Calculated properties

Formula, Symmetry, System, Functional, ΔE_LDA vs. competing-phase mixture [meV/atom]
Cr2Li2Si2O11, No. 1, compare: mixture, LDA against the same mixture, 16
Au3La3Sb4, No. 220, compare: mixture, LDA against the same mixture, -73
Pt2W3Ta11Se2, No. 99, compare: mixture, LDA against the same mixture, 45
WTiC2, No. 194, compare: mixture, LDA against the same mixture, -14
LaYGe3, C2221, compare: mixture, LDA against the same mixture, 52
chromium trioxide (CrO3), No. 40, compare: mixture, LDA against the same mixture, -122
Pd3Sb, Fm-3m, compare: mixture, LDA against the same mixture, 57
Mn11SiO24, P2, compare: mixture, LDA against the same mixture, 17
NbTa3K4O12, No. 166, compare: mixture, LDA against the same mixture, 70
MoBa3O6, No. 14, compare: mixture, LDA against the same mixture, 17
Be2MgH6, No. 72, compare: mixture, LDA against the same mixture, 28
Sn2Ca2Si3O12, No. 142, compare: mixture, LDA against the same mixture, 29
La(OH)3·5H2O, No. 8, compare: mixture, LDA against the same mixture, -1
Ta6Ni2C3S6, No. 164, compare: mixture, LDA against the same mixture, -23
ZrTa2B6, P63/mmc, compare: mixture, LDA against the same mixture, 9
Hf5Sc2O13, No. 1, compare: mixture, LDA against the same mixture, 24
Cu2O, Pn-3m, compare: mixture, LDA against the same mixture, 28
Ni4KSb2, No. 166, compare: mixture, LDA against the same mixture, -30
C-type aluminum metaphosphate, No. 9, compare: mixture, LDA against the same mixture, -103
TlLuSe2, R-3m, compare: mixture, LDA against the same mixture, -57
FeTaAs, No. 62, compare: mixture, LDA against the same mixture, -73
Rh3La2Ge5, No. 72, compare: mixture, LDA against the same mixture, -14
La2SbAs, R-3m, compare: mixture, LDA against the same mixture, 13
Cu2TeS3, No. 8, compare: mixture, LDA against the same mixture, 63